According to r²SCAN, orthorhombic VFe3B4 [Pmmn] has a bulk modulus of 253 GPa. At the r²SCAN level, hexagonal SrAs [P-62m] shows a density of 4.36 g/cm³, an energy above competing phases of -31 meV/atom and a cohesive energy of 3.62 eV/atom. According to r²SCAN, a dilute P solute in SnGe2 [I41/amd] has a heat of solution of P of 0.38 eV, a heat of solution of P at saturation of 0.49 eV, a change of volume by one atom of P of 0.8 Å³ and an excess of the heat at saturation over that from the element of 0.11 eV. At the r²SCAN level, tetragonal NaBeAs [P4/nmm] shows a bulk modulus of 49 GPa.